Calculated properties

formula; symmetry; method; shortest center-to-vertex distance in the N coordination polyhedron [Å]; longest N–X distance (X = first-shell neighbor) [Å]
monoclinic ordered Hf1.5Zr0.5CN; Pm, #6; PBEsol; 2.268; 2.312